{"formula": "excess Ag atom in non-crystalline TiO₂", "case": "charge q = +2, EF − E_VBM = Eg/2, mean of the per-cell minimum-energy sites", "xc": "HSE06 on r2SCAN geometries", "remark": "not checked against measurements; a learned potential made the glass; charge or spin leaves the guest in some cells", "incorporation energy relative to an isolated Ag atom [eV]": -1.76}
{"formula": "layered hexagonal (held flat) Zn0.67Mg0.33O with Ga on 4.17% of the cation sites and compensating vacancies on 2.08% of the cation sites", "case": "stress-free, one quasi-random Zn29Mg16Ga2O48 cell", "xc": "DFT (r2SCAN)", "remark": "not checked against measurements", "cell length a [Å]": 3.445, "c-axis lattice parameter [Å]": 4.336}
{"formula": "In₂O₃ in the amorphous state", "case": "O atom (bonded to 4 In; 3.88 Å from the defect) at an O vacancy with one H 2.1 Å away (charge -1; as H on metal; the missing O was bonded to 3 In; the metals nearest to the vacant site are In at 1.6 Å, In at 1.8 Å, In at 2.1 Å, In at 3.6 Å and In at 3.8 Å)", "xc": "HSE06 on r2SCAN geometries", "remark": "such values missed their lab check; a learned potential made the glass; it may ionize in a larger cell; metals trap two of the electrons, and in HSE06 such forms are almost never as stable as charge +1", "C_Q(¹⁷O) [MHz]": -2.53}
{"formula": "amorphous-phase Ti₄₈B₁₂N₄₀", "case": "structure obtained by quenching the liquid", "xc": "DFT (PBEsol)", "remark": "some light atoms bonded to each other; a learned potential made the glass", "shortest B–B nearest-neighbor distance [Å]": 1.64, "d_min(B–N) [Å]": 1.40, "d_min(B–Ti) [Å]": 2.10, "shortest N–N nearest-neighbor distance [Å]": 2.48, "d_min(N–Ti) [Å]": 1.87, "shortest Ti–Ti nearest-neighbor distance [Å]": 2.54}
{"formula": "Sn-doped GaSb (F-43m, 5.5×10²⁰ cm⁻³, 3.12% of Sb sites substituted)", "case": "periodic impurities in the neutral charge state, lattice vectors from r2SCAN+rVV10 before doping", "xc": "DFT (r2SCAN)", "remark": "the same calculation in HSE06 missed its lab check", "Δm*_opt/m*_opt due to SOC (undoped host, rigid bands, same p) [%]": 27}
{"formula": "OsAl", "sg": "Pm-3m", "case": "Re on Al's site", "xc": "PBEsol on r2SCAN geometries", "remark": "not checked against measurements", "dissolution energy of Re with elemental bulk Re and Al as reference states [eV]": 0.97}
{"formula": "dissociation of adsorbed AlFI₂ into AlFI* and I* on Al-terminated Ni₂Al₃(10-11)", "xc": "rev-vdW-DF2", "remark": "this method puts whole depositions too far uphill", "ΔrE for separately adsorbed species [eV]": -0.06}
{"formula": "ZB gallium arsenide", "case": "Agᵢ, charge +1, atom: As with 4 Ga at 2.46 to 2.54 Å and 1 Ag at 2.88 Å, 2.9 Å from the defect", "xc": "HSE06 ΔSCF on r2SCAN geometries", "remark": "such values missed their lab check; one k-point can split like atoms by about 0.3 eV", "binding-energy shift of the As 3d photoemission peak from its position in the defect-free material [eV]": 0.26}